Computed values

With WC, we obtain for a neutral missing Ga atom (site 3 of 3) in ordered In0.375Ga0.625As in Amm2 (relative to the pure elements, supercell of 32 atoms) (remark: doubtful: it includes the strain energy of another functional's geometry) a defect formation enthalpy ΔHf of 2.75 eV.
With PBEsol, we obtain for a neutral N interstitial in CuCr2Se4 in Fd-3m (28-atom cell, from the pure elements) (remark: doubtful: it includes the strain energy of another functional's geometry) a defect formation enthalpy ΔHf of 2.35 eV.